monoclinic AgAuCl<sub>6</sub> (C2/m) was studied in r2SCAN+rVV10, where its EFG asymmetry (Ag) equals 0.17, its Au-site V<sub>zz</sub> equals 2.23 ×10²¹ V/m², its EFG asymmetry (Au) equals 0.55, its Au quadrupolar coupling magnitude equals 29.6 MHz and its highest ν<sub>NQR</sub>(Au) equals 15.5 MHz.
Within DFT (r2SCAN), tetragonal InIr<sub>2</sub>La<sub>2</sub> (P4/mbm) is found to have an EFG asymmetry (La) of 0.34, an Ir-site V<sub>zz</sub> of 19.0 ×10²¹ V/m² and an EFG asymmetry (Ir) of 0.51.
hexagonal BPt<sub>2</sub>Sc (P6<sub>2</sub>22) was studied in DFT (r2SCAN), where its EFG asymmetry (B) equals 0.05.
orthorhombic CoPtY<sub>2</sub> (Pmc2<sub>1</sub>) was studied in DFT (r2SCAN), where its EFG asymmetry (Co) equals 0.03, its Pt-site V<sub>zz</sub> equals 21.9 ×10²¹ V/m² and its EFG asymmetry (Pt) equals 0.54.
tetragonal CuLa<sub>4</sub> (I4/m) was studied in DFT (r2SCAN), where its EFG asymmetry (Cu) equals 0.00.
Within DFT (r2SCAN), LiHgPd2F8 (C2/m) is found to have an EFG asymmetry (Li) of 0.47, a Hg-site V<sub>zz</sub> of 16.0 ×10²¹ V/m² and an EFG asymmetry (Hg) of 0.41.
Within DFT (r2SCAN), Ba12SrAu6 (Im-3) is found to have an EFG asymmetry (Au) of 0.14, an Au quadrupolar coupling magnitude of 276 MHz and a highest ν<sub>NQR</sub>(Au) of 138 MHz.
orthorhombic CaLaPdPt (Amm2) was studied in DFT (r2SCAN), where its EFG asymmetry (La) equals 0.86.
monoclinic Br<sub>4</sub>HgKLi (P2<sub>1</sub>/m) was studied in r2SCAN+rVV10, where its EFG asymmetry (Li) equals 0.37.
Within DFT (r2SCAN), orthorhombic Ni<sub>2</sub>Pd<sub>2</sub>Pt (Immm) is found to have an EFG asymmetry (Pd) of 0.34.
tetragonal CuHf<sub>4</sub>Ir<sub>3</sub> (I4/mmm) was studied in DFT (r2SCAN), where its EFG asymmetry (Hf) equals 0.23.
tetragonal B<sub>2</sub>CoIr<sub>5</sub>Sc<sub>2</sub> (P4/mbm) was studied in DFT (r2SCAN), where its EFG asymmetry (Sc) equals 0.18 and its Co-site V<sub>zz</sub> equals -9.33 ×10²¹ V/m².
Within r2SCAN+rVV10, monoclinic F<sub>6</sub>Hg<sub>2</sub>TcTl (P2<sub>1</sub>/m) is found to have an EFG asymmetry (Tl) of 0.29, a Hg-site V<sub>zz</sub> of -23.3 ×10²¹ V/m², an EFG asymmetry (Hg) of 0.90, a Hg quadrupolar coupling magnitude of 218 MHz and a highest ν<sub>NQR</sub>(Hg) of 123 MHz.
Within DFT (r2SCAN), monoclinic CrPd<sub>8</sub>Pt<sub>2</sub> (C2/m) is found to have an EFG asymmetry (Cr) of 0.04, a Pt-site V<sub>zz</sub> of -3.01 ×10²¹ V/m² and an EFG asymmetry (Pt) of 0.06.
Within DFT (r2SCAN), tetragonal AlPd<sub>4</sub>Pt<sub>4</sub> (I4/mmm) is found to have an EFG asymmetry (Pd) of 0.11, a Pt-site V<sub>zz</sub> of 1.43 ×10²¹ V/m² and an EFG asymmetry (Pt) of 0.64.
orthorhombic Ca<sub>2</sub>Ge<sub>4</sub>PdPt (Amm2) was studied in DFT (r2SCAN), where its EFG asymmetry (Pd) equals 0.34, its Pt-site V<sub>zz</sub> equals -12.0 ×10²¹ V/m² and its EFG asymmetry (Pt) equals 0.34.
Within DFT (r2SCAN), NbRh2Au (Pmmn) is found to have an EFG asymmetry (Rh) of 0.16.
CaYB (Cmcm) was studied in DFT (r2SCAN), where its EFG asymmetry (B) equals 0.03.
Within DFT (r2SCAN), monoclinic CuPt<sub>6</sub>Zn<sub>3</sub> (P2<sub>1</sub>/m) is found to have an EFG asymmetry (Cu) of 0.08.
tetragonal Au<sub>3</sub>Ba<sub>2</sub>Ga<sub>4</sub>Pt (P-4m2) was studied in DFT (r2SCAN), where its EFG asymmetry (Ba) equals 0.23, its Pt-site V<sub>zz</sub> equals 18.5 ×10²¹ V/m² and its EFG asymmetry (Pt) equals 0.00.
Within DFT (r2SCAN), Y2Pd3AuSi4 (P-4m2) is found to have an EFG asymmetry (Y) of 0.15, an Au-site V<sub>zz</sub> of -1.22 ×10²¹ V/m², an EFG asymmetry (Au) of 0.00, an Au quadrupolar coupling magnitude of 16.1 MHz and a highest ν<sub>NQR</sub>(Au) of 8.04 MHz.
Within DFT (r2SCAN), Ba4Zn2In (R-3m) is found to have an EFG asymmetry (Zn) of 0.00 and an EFG asymmetry (In) of 0.00.
Within DFT (r2SCAN), tetragonal CoIr<sub>2</sub>Rh (I-4m2) is found to have an EFG asymmetry (Co) of 0.15.
orthorhombic Ir<sub>2</sub>PdV (Amm2) was studied in DFT (r2SCAN), where its EFG asymmetry (Pd) equals 0.50.
CaAsI (P21/m) was studied in r2SCAN+rVV10, where its EFG asymmetry (Ca) equals 0.37.
Within DFT (r2SCAN), orthorhombic CuIrS<sub>4</sub>Si (Imma) is found to have an EFG asymmetry (Cu) of 0.05.
orthorhombic B<sub>4</sub>IrY (Cmmm) was studied in DFT (r2SCAN), where its EFG asymmetry (Y) equals 0.18, its Ir-site V<sub>zz</sub> equals 3.30 ×10²¹ V/m², its EFG asymmetry (Ir) equals 0.35, its Ir quadrupolar coupling magnitude equals 65.2 MHz and its highest ν<sub>NQR</sub>(Ir) equals 33.2 MHz.
orthorhombic Ca<sub>8</sub>In<sub>2</sub>Si (Immm) was studied in DFT (r2SCAN), where its EFG asymmetry (In) equals 0.22, its Si-site V<sub>zz</sub> equals -3.05 ×10²¹ V/m² and its EFG asymmetry (Si) equals 0.88.
Within DFT (r2SCAN), Ba2SrZn (P4/mmm) is found to have an EFG asymmetry (Ba) of 0.00, an EFG asymmetry (Sr) of 0.00 and an EFG asymmetry (Zn) of 0.00.
Within DFT (r2SCAN), orthorhombic AuCa<sub>2</sub>La (Pnma) is found to have an EFG asymmetry (Ca) of 0.52 and an EFG asymmetry (La) of 0.08.
tetragonal AgCuHgS<sub>4</sub>Si (I-4) was studied in DFT (r2SCAN), where its EFG asymmetry (Hg) equals 0.00, its Hg quadrupolar coupling magnitude equals 186 MHz, its highest ν<sub>NQR</sub>(Hg) equals 92.8 MHz and its Si-site V<sub>zz</sub> equals -0.24 ×10²¹ V/m².
tetragonal Co<sub>2</sub>HfIr<sub>2</sub>TaZn<sub>2</sub> (P-4m2) was studied in DFT (r2SCAN), where its EFG asymmetry (Ta) equals 0.00 and its EFG asymmetry (Co) equals 0.21.